Calculated properties

Crystal & Space group & Method & Highest longitudinal-optic (LO) polar mode frequency [cm⁻¹] \\
\hline
rhombohedral La$_2$ZnNiO$_6$ & R$\bar{3}$, rhombohedral & r2SCAN+U & 656 \\
rhombohedral CaLa$_2$HfO$_6$ & R3, rhombohedral & r²SCAN & 669 \\
orthorhombic NaMg$_2$(SeO$_3$)$_2$(OH) & Pnma, orthorhombic & r²SCAN & 3804 \\
low-temperature monoclinic BiPO$_4$ & - & r²SCAN & 1155 \\
rhombohedral PrCuO$_2$ & R$\bar{3}$m, rhombohedral & r²SCAN & 708 \\
orthorhombic V$_2$Te$_2$O$_9$ & Fdd2, orthorhombic & r²SCAN & 1009 \\
weissbergite (TlSbS$_2$) & P$\bar{1}$, triclinic & r2SCAN and r2SCAN+rVV10 & 350 \\
tetragonal MgAl$_2$Se$_4$ & I$\bar{4}$, tetragonal & r2SCAN and r2SCAN+rVV10 & 408 \\
AuAsSe & Pca21 & r2SCAN and r2SCAN+rVV10 & 261 \\
orthorhombic CsAuSe & Cmcm, orthorhombic & r2SCAN and r2SCAN+rVV10 & 240 \\
monoclinic Sr$_2$ScTaO$_6$ & C2/m, monoclinic & r²SCAN & 749 \\
hexagonal Sr$_3$V$_2$O$_3$S$_4$ & P6$_3$, hexagonal & r2SCAN+U and HSE06 & 862 \\
monoclinic AuGaTe & P2$_1$/c, monoclinic & r2SCAN and r2SCAN+rVV10 & 251 \\
monoclinic BiCrAsO$_6$ & C2, monoclinic & r2SCAN+U and HSE06 & 758 \\
orthorhombic Ba$_4$In$_6$O$_{13}$ & Iba2, orthorhombic & r²SCAN & 731 \\
litidionite (KNaCuSi$_4$O$_{10}$) & - & r2SCAN and HSE06 & 1195 \\